| compound | space group | case | method | remark | result |
|---|---|---|---|---|---|
| cubic MgO | Fm3̄m | Cr_Mg, spin magnetic moments of 3 and 4 μB in charge states +1 and 0, respectively | r2SCAN | such values missed their lab check | E_rel (q = +1, from the q = 0 geometry) 1.56 eV; Huang–Rhys factor for lattice relaxation after the charge-state change 0 → +1, evaluated in charge state +1 23; ħΩ (charge +1, +1/0 configuration coordinate) 64 meV; E_rel (q = 0, from the q = +1 geometry) 1.57 eV; Huang–Rhys factor for lattice relaxation after the charge-state change +1 → 0, evaluated in charge state 0 23; ħΩ (charge 0, +1/0 configuration coordinate) 63 meV |
| C | Fd-3m | Mg on C's site, net spin 2 μB at charge 0 and 1 μB at charge -1 | DD-r2SCAN | such values missed their lab check | E_rel (q = 0, from the q = -1 geometry) 0.15 eV; Huang–Rhys factor for lattice relaxation after the charge-state change -1 → 0, evaluated in charge state 0 1.9; ħΩ (charge 0, 0/-1 configuration coordinate) 81 meV; E_rel (q = -1, from the q = 0 geometry) 0.16 eV; Huang–Rhys factor for lattice relaxation after the charge-state change 0 → -1, evaluated in charge state -1 1.8; ħΩ (charge -1, 0/-1 configuration coordinate) 87 meV |
| monoclinic HfO₂ | - | nearest-neighbor Hᵢ–Mg_Hf pair, spin magnetic moments of 0 and 1 μB in charge states +1 and 0, respectively | r2SCAN | one charge is never the lowest (negative U); from an extrapolated curve; such values missed their lab check | E_rel (q = +1, from the q = 0 geometry) 2.55 eV |
| 4H-SiC | P63mc | O on C's site next to Sc on Si's site, on the hexagonal site of C and the quasi-cubic site of Si, net spin 0 μB at charge +1 and 1 μB at charge 0 | r2SCAN | such values missed their lab check | E_rel (q = +1, from the q = 0 geometry) 1.05 eV; Huang–Rhys factor for lattice relaxation after the charge-state change 0 → +1, evaluated in charge state +1 23; ħΩ (charge +1, +1/0 configuration coordinate) 44 meV; ħΩ (charge 0, +1/0 configuration coordinate) 38 meV; photoluminescence linewidth at 0 K for recombination of a valence-band hole with the defect in charge state 0 0.42 eV |
| wurtzite ZnO | - | Au_Zn, spin magnetic moments of 1 and 0 μB in charge states +2 and +1, respectively | HISS | such values missed their lab check | E_rel (q = +2, from the q = +1 geometry) 0.72 eV; Huang–Rhys factor for lattice relaxation after the charge-state change +1 → +2, evaluated in charge state +2 22; ħΩ (charge +2, +2/+1 configuration coordinate) 27 meV; E_rel (q = +1, from the q = +2 geometry) 0.84 eV; Huang–Rhys factor for lattice relaxation after the charge-state change +2 → +1, evaluated in charge state +1 22; ħΩ (charge +1, +2/+1 configuration coordinate) 33 meV |
| cubic GaAs | - | nearest-neighbor V_As–C_As pair, spin magnetic moments of 1 and 0 μB in charge states +1 and 0, respectively | HSE06 | one charge is never the lowest (negative U); such values missed their lab check | E_rel (q = 0, from the q = +1 geometry) 0.70 eV |
| α-Al₂O₃ | - | Tc_Al, spin magnetic moments of 2 and 1 μB in charge states 0 and -1, respectively | HISS | such values missed their lab check | E_rel (q = 0, from the q = -1 geometry) 1.14 eV; Huang–Rhys factor for lattice relaxation after the charge-state change -1 → 0, evaluated in charge state 0 13; ħΩ (charge 0, 0/-1 configuration coordinate) 79 meV; E_rel (q = -1, from the q = 0 geometry) 1.13 eV; Huang–Rhys factor for lattice relaxation after the charge-state change 0 → -1, evaluated in charge state -1 13; ħΩ (charge -1, 0/-1 configuration coordinate) 77 meV |
| α-GaN | - | nearest-neighbor V_Ga–P_N pair, spin magnetic moments of 0 and 1 μB in charge states -1 and -2, respectively | HSE06 | the same atoms are lower as another defect; a lower electronic state was found; such values missed their lab check | E_rel (q = -1, from the q = -2 geometry) 0.75 eV; Huang–Rhys factor for lattice relaxation after the charge-state change -2 → -1, evaluated in charge state -1 17; ħΩ (charge -1, -1/-2 configuration coordinate) 39 meV; E_rel (q = -2, from the q = -1 geometry) 1.20 eV; Huang–Rhys factor for lattice relaxation after the charge-state change -1 → -2, evaluated in charge state -2 42; ħΩ (charge -2, -1/-2 configuration coordinate) 26 meV |
| wurtzite AlN | P6₃mc | nearest-neighbor V_Al–C_N pair, total magnetic moment 1 μB for q = +1 and 0 μB for q = 0, metastable configuration at q = +1 | DD-r2SCAN | it has rearranged away from the named sites; one charge is never the lowest (negative U); the same atoms are lower as another defect; such values missed their lab check | E_rel (q = +1, from the q = 0 geometry) 0.91 eV; Huang–Rhys factor for lattice relaxation after the charge-state change 0 → +1, evaluated in charge state +1 18; ħΩ (charge +1, +1/0 configuration coordinate) 45 meV; E_rel (q = 0, from the q = +1 geometry) 1.05 eV; Huang–Rhys factor for lattice relaxation after the charge-state change +1 → 0, evaluated in charge state 0 19; ħΩ (charge 0, +1/0 configuration coordinate) 50 meV |
| diamond cubic Si | - | nearest-neighbor Cᵢ–Al_Si pair, total magnetic moment 1 μB for q = 0 and 0 μB for q = -1, metastable configuration at q = -1 | r2SCAN | such values missed their lab check | E_rel (q = 0, from the q = -1 geometry) 0.07 eV; Huang–Rhys factor for lattice relaxation after the charge-state change -1 → 0, evaluated in charge state 0 2.4; ħΩ (charge 0, 0/-1 configuration coordinate) 31 meV; E_rel (q = -1, from the q = 0 geometry) 0.07 eV; Huang–Rhys factor for lattice relaxation after the charge-state change 0 → -1, evaluated in charge state -1 2.3; ħΩ (charge -1, 0/-1 configuration coordinate) 31 meV |
| β-Si₃N₄ | - | nearest-neighbor V_N–C_Si pair, 3-fold Si-coordinated N site, mean distance 1.74 Å, total magnetic moment 1 μB for q = -2 and 0 μB for q = -3, metastable configuration for q = -2 | HSE06 | it has rearranged away from the named sites; the same atoms are lower as another defect; such values missed their lab check | E_rel (q = -2, from the q = -3 geometry) 1.29 eV; Huang–Rhys factor for lattice relaxation after the charge-state change -3 → -2, evaluated in charge state -2 20; ħΩ (charge -2, -2/-3 configuration coordinate) 58 meV; E_rel (q = -3, from the q = -2 geometry) 0.99 eV; Huang–Rhys factor for lattice relaxation after the charge-state change -2 → -3, evaluated in charge state -3 16; ħΩ (charge -3, -2/-3 configuration coordinate) 56 meV |